Calculations on sigma-5 (210)[001] symmetric tilt grain boundary in fcc Ir with H impurity (one segregated atom for every 0.83 nm² of boundary) with r2SCAN meta-GGA (remark: this method missed its lab check) yield a segregation energy at the most stable site, relative to an interstitial site in bulk Ir (negative = favorable segregation) of -0.90 eV.